First-principles data

According to r2SCAN meta-GGA, Mg6AgZn (I4/mmm) has a nearest neighbours (Mg–Ag) of 2.84 Å, a nearest neighbours (Mg–Zn) of 2.84 Å and a nearest neighbours (Mg–Mg) of 3.12 Å.